* overall reaction WCl6(g) + 6 SiH(CH3)3(g) → W(s) + 6 SiCl(CH3)3(g) + 3 H2(g): ωB97M-V with measured sublimation enthalpies (remark: this method missed its lab check) enthalpy of reaction at 298 K -6.87 eV